DFT results

[r2SCAN+rVV10] Al₂Ni₃PdTi₂ (P4̄m2): enthalpy of formation = -0.65 eV per atom
[TM] AlAg₄Ti (Cmmm) (remark: doubtful: it includes the strain energy of another functional's geometry): enthalpy of formation = -0.03 eV per atom
[SevenNet-0 (machine-learned potential)] RhAu₂Sc₃ (P4/mmm): enthalpy of formation = -0.88 eV per atom
[MS0] BeHg3Te4 (I-42m): enthalpy of formation = -0.29 eV per atom
[WC] Ga₂MgSiO₆ (I4/m) (remark: doubtful: it includes the strain energy of another functional's geometry): enthalpy of formation = -1.96 eV per atom
[LDA] Hg₂CdMgTe₄ (Pm): enthalpy of formation = -0.33 eV per atom
[r²SCAN] RhW₂C (P6₃/mmc): enthalpy of formation = 0.02 eV per atom
[r²SCAN] GaAlW₂S₈ (Cm): enthalpy of formation = -0.70 eV per atom
[HSE] MgPdTe (F-43m) (remark: doubtful: it includes the strain energy of another functional's geometry): enthalpy of formation = -0.89 eV per atom
[r2SCAN+SOC] SnMg₄Ca₄Ge₃ (I4mm): enthalpy of formation = -0.62 eV per atom
[OFR2] Ga₂Ru₄Sc₃Hf₃ (I4/mmm): enthalpy of formation = -0.69 eV per atom
[r2SCAN+D4] Cu₂MgO₄ (Pmna) (remark: doubtful: it includes the strain energy of another functional's geometry): enthalpy of formation = -1.28 eV per atom